When a Sn substitutional on Al (Sn_Al) in Nb4AlC2 (space group Cmcm, #63) (site fraction 1/4) is calculated with OFR2 (remark: doubtful: it includes the strain energy of another functional's geometry), the substitution energy is 0.88 eV.